| Formula | Symmetry | Theory | Theoretical band gap [eV] |
|---|---|---|---|
| rhombohedral ordered Sr0.5Ca0.5F2 | R-3m, #166 | HSE12 | 9.61 |